First-principles data

We ran B3LYP-D4/C-PCM on the reaction in which Cl2 in water oxidizes the indium–arsenic bond of the InAs model cluster In(OH)2(H2O)-AsH2 (3 additional explicit water molecules, 1 M etchant, stepwise oxidation) (remark: this method missed its lab check; another path, with a much lower barrier, may be taken instead; rough, as its top isn't a saddle; the metal has fewer neighbors than in many solids, so may react far more easily than its film; the metal may hold too few waters; ωB97M-V's barriers on metals are below measured ones) and found that its Gibbs free energy increase at 25 °C between the two points that define the ωB97M-V barrier is 6.0 kJ/mol. We ran B3LYP-D4/C-PCM on the aqueous cleavage of the Si-Cl bond of SiH(SiH3)2-Cl (a cluster model of silicon after a halogen's etch) by F⁻ (3 further explicit waters, etchant at 1 mol/L, associative path) (remark: this method missed its lab check; rough, as its top isn't a saddle) and found that its Gibbs free energy increase at 25 °C between the two points that define the ωB97M-V barrier is 44.9 kJ/mol. When breaking of the Si-O bond of Si(OH)2F-OH by HF and H3PO4 together in aqueous medium (associative mechanism, 3 additional explicit waters, preformed etchant complex at 1 mol/L) is calculated with B3LYP-D4/C-PCM (remark: this method missed its lab check), the Gibbs free energy increase at 25 °C between the two points that define the ωB97M-V barrier is 36.3 kJ/mol. We ran B3LYP-D4/C-PCM on the aqueous cleavage of the Ge-O bond of Ge(GeH3)(OH)2-OGeH3 (a cluster model of germanium's native oxide) by HF with H3O⁺ (associative mechanism, 3 additional explicit waters, preformed etchant complex at 1 mol/L) (remark: this method missed its lab check) and found that its Gibbs free energy increase at 25 °C between the two points that define the ωB97M-V barrier is 18.0 kJ/mol.